Simulation summary

Task: estimate the PET-OMat-S (machine-learned potential) result for hexagonal TaNbInC (space group P-6m2).
Answer: G_Hill 94.28 GPa, E_VRH 234.8 GPa, elastic tensor component C11 265.3 GPa, elastic tensor component C12 75.12 GPa, elastic tensor component C13 109.5 GPa and elastic tensor component C33 268.5 GPa

Task: estimate the PET-OMAD-S (machine-learned potential) result for Zn6S5Te (space group C2).
Answer: G_Hill 31.96 GPa, E_VRH 83.18 GPa, Poisson's ratio (Voigt–Reuss–Hill average) 0.301, speed of sound (longitudinal, polycrystalline) 4.948 km/s, isotropic aggregate V_S 2.638 km/s and Debye temperature from elastic constants 320.6 K

Task: estimate the HSE06 result for monoclinic MgZnSi2Sb2As2 (space group C2).
Answer: G_Hill 32.18 GPa, E_VRH 81.74 GPa, ΔE_mix vs. I212121 MgSiSbAs and I212121 ZnSiSbAs 9.641 meV per atom, Poisson's ratio (Voigt–Reuss–Hill average) 0.270, speed of sound (longitudinal, polycrystalline) 4.829 km/s and isotropic aggregate V_S 2.711 km/s

Task: estimate the PET-MAD-S 1.6 (machine-learned potential) result for trigonal KTlAu2Te2 (space group P-3m1).
Answer: G_Hill 14.63 GPa, E_VRH 38.09 GPa, elastic tensor component C11 78.05 GPa, elastic tensor component C12 47.24 GPa, elastic tensor component C13 15.34 GPa and elastic tensor component C33 29.27 GPa

Task: estimate the PET-OMat-S (machine-learned potential) result for tetragonal PdNi7 (space group P4/mmm).
Answer: G_Hill 84.91 GPa, E_VRH 222.7 GPa, elastic tensor component C11 326.2 GPa, elastic tensor component C12 103.2 GPa, elastic tensor component C13 165.6 GPa and elastic tensor component C33 252.0 GPa

Q: What does PET-MAD-S 1.6 (machine-learned potential) give for monoclinic Al2Ga3N3As2 (space group C2)?
A: The G_Hill is 72.33 GPa, the E_VRH is 181.1 GPa, the maximum zone-centre phonon frequency ω_max of the modelled cell is 632.5 1/cm, the ΔE_mix vs. C2 Ga5N3As2 and C2 Al5N3As2 is 17.49 meV per atom, the Poisson's ratio (Voigt–Reuss–Hill average) is 0.252 and the theoretical Vickers hardness (H_v, empirical model) is 10.92 GPa.

Task: estimate the PET-OMat-S (machine-learned potential) result for rhombohedral Nb3V3IrAu (space group R3).
Answer: G_Hill 76.35 GPa, E_VRH 202.7 GPa, maximum zone-centre phonon frequency ω_max of the modelled cell 305.4 1/cm, ΔE_mix vs. Pm-3 V6IrAu and Pm-3 Nb6IrAu 52.90 meV per atom, Poisson's ratio (Voigt–Reuss–Hill average) 0.327 and speed of sound (longitudinal, polycrystalline) 5.269 km/s

Task: estimate the PET-MAD-S 1.6 (machine-learned potential) result for monoclinic Cu3AgSb4S8 (space group Pm).
Answer: G_Hill 21.33 GPa, E_VRH 54.52 GPa, maximum zone-centre phonon frequency ω_max of the modelled cell 331.1 1/cm, ΔE_mix vs. Pnma CuSbS2 and Pnma AgSbS2 4.175 meV per atom, Poisson's ratio (Voigt–Reuss–Hill average) 0.278 and speed of sound (longitudinal, polycrystalline) 3.727 km/s

Task: estimate the MACE-MPA-0 (machine-learned potential) result for rhombohedral SrMgZn2 (space group R-3m).
Answer: G_Hill 16.44 GPa, E_VRH 41.97 GPa, elastic tensor component C11 62.20 GPa, elastic tensor component C12 27.06 GPa, elastic tensor component C13 16.59 GPa and elastic tensor component C33 44.15 GPa

Task: estimate the PET-OMAD-S (machine-learned potential) result for trigonal Tl5In3Te4 (space group P3m1).
Answer: G_Hill 11.60 GPa, E_VRH 30.10 GPa, maximum zone-centre phonon frequency ω_max of the modelled cell 114.8 1/cm, ΔE_mix vs. P-3m1 In2Te and P-3m1 Tl2Te 5.583 meV per atom, Poisson's ratio (Voigt–Reuss–Hill average) 0.298 and speed of sound (longitudinal, polycrystalline) 2.228 km/s

Q: What does PBEsol give for rhombohedral AuCoS2 (space group R-3m)?
A: The G_Hill is 46.50 GPa, the E_VRH is 123.5 GPa, the elastic tensor component C11 is 169.2 GPa, the elastic tensor component C12 is 64.71 GPa and the elastic tensor component C13 is 81.48 GPa.

Task: estimate the r2SCAN+rVV10 result for trigonal InGeTe3 (space group P-31m).
Answer: G_Hill 15.45 GPa, E_VRH 38.89 GPa, elastic tensor component C11 78.30 GPa, elastic tensor component C12 25.75 GPa, elastic tensor component C13 10.40 GPa and elastic tensor component C33 28.02 GPa

Task: estimate the PET-OMAD-S (machine-learned potential) result for NbV2W9 (space group Immm).
Answer: G_Hill 99.84 GPa, E_VRH 266.0 GPa, maximum zone-centre phonon frequency ω_max of the modelled cell 263.1 1/cm, ΔE_mix vs. Fm-3m VW3 and Fm-3m NbW3 7.395 meV per atom, Poisson's ratio (Voigt–Reuss–Hill average) 0.332 and speed of sound (longitudinal, polycrystalline) 4.890 km/s

Q: What does N12 give for SrTeO4 (space group C2/c)?
A: The G_Hill is 41.91 GPa, the E_VRH is 104.9 GPa, the Poisson's ratio (Voigt–Reuss–Hill average) is 0.251, the speed of sound (longitudinal, polycrystalline) is 4.818 km/s and the isotropic aggregate V_S is 2.777 km/s.

Task: estimate the PBEsol result for orthorhombic InS.
Answer: G_Hill 20.93 GPa, E_VRH 51.95 GPa, Poisson's ratio (Voigt–Reuss–Hill average) 0.241, speed of sound (longitudinal, polycrystalline) 3.406 km/s, isotropic aggregate V_S 1.989 km/s and Debye temperature from elastic constants 230.8 K

Q: What does PET-MAD-S 1.6 (machine-learned potential) give for Ca2C3 (space group Pnnm)?
A: The G_Hill is 16.59 GPa, the E_VRH is 46.14 GPa, the maximum zone-centre phonon frequency ω_max of the modelled cell is 1699 1/cm, the Poisson's ratio (Voigt–Reuss–Hill average) is 0.391, the speed of sound (longitudinal, polycrystalline) is 6.369 km/s and the isotropic aggregate V_S is 2.698 km/s.

Q: What does PBEsol give for tetragonal Ca3Ga2O6 (space group I4/mmm)?
A: The G_Hill is 44.57 GPa, the E_VRH is 120.4 GPa, the elastic tensor component C11 is 184.8 GPa and the elastic tensor component C12 is 171.2 GPa.

Task: estimate the PET-OMAD-S (machine-learned potential) result for monoclinic Sc4STe5 (space group C2/m).
Answer: G_Hill 27.64 GPa, E_VRH 67.58 GPa, Poisson's ratio (Voigt–Reuss–Hill average) 0.222, speed of sound (longitudinal, polycrystalline) 3.793 km/s, isotropic aggregate V_S 2.267 km/s and Debye temperature from elastic constants 251.4 K

Task: estimate the PBEsol result for rhombohedral Y3InIr4O14 (space group R-3m).
Answer: G_Hill 90.08 GPa, E_VRH 236.9 GPa, maximum zone-centre phonon frequency ω_max of the modelled cell 720.9 1/cm, ΔE_mix vs. Fd-3m Y2Ir2O7 and Fd-3m In2Ir2O7 -3.049 meV per atom, Poisson's ratio (Voigt–Reuss–Hill average) 0.315 and speed of sound (longitudinal, polycrystalline) 6.116 km/s

Task: estimate the PET-MAD-S 1.6 (machine-learned potential) result for rhombohedral Rb4SeTe (space group R-3m).
Answer: G_Hill 6.30 GPa, E_VRH 16.35 GPa, elastic tensor component C11 21.38 GPa, elastic tensor component C12 9.24 GPa, elastic tensor component C13 9.66 GPa and elastic tensor component C33 21.09 GPa

Task: estimate the MACE-MPA-0 (machine-learned potential) result for tetragonal MgZrSn (space group P4/nmm).
Answer: G_Hill 40.22 GPa, E_VRH 105.2 GPa, elastic tensor component C11 136.9 GPa, elastic tensor component C12 91.42 GPa, elastic tensor component C13 48.61 GPa and elastic tensor component C33 167.5 GPa

Task: estimate the MACE-MPA-0 (machine-learned potential) result for FeAg6Cu2 (space group Fmmm).
Answer: G_Hill 32.11 GPa, E_VRH 86.60 GPa, maximum zone-centre phonon frequency ω_max of the modelled cell 187.9 1/cm, Poisson's ratio (Voigt–Reuss–Hill average) 0.349, speed of sound (longitudinal, polycrystalline) 3.818 km/s and isotropic aggregate V_S 1.840 km/s

Task: estimate the PBEsol result for Cu4Ga3AlO8 (space group P-3m1).
Answer: G_Hill 66.86 GPa, E_VRH 177.5 GPa, elastic tensor component C11 255.4 GPa and elastic tensor component C12 85.54 GPa

Q: What does PBEsol give for KAgO2 (space group Cmcm)?
A: The G_Hill is 15.62 GPa, the E_VRH is 40.55 GPa, the Poisson's ratio (Voigt–Reuss–Hill average) is 0.298, the speed of sound (longitudinal, polycrystalline) is 3.699 km/s, the isotropic aggregate V_S is 1.986 km/s and the Debye temperature from elastic constants is 248.5 K.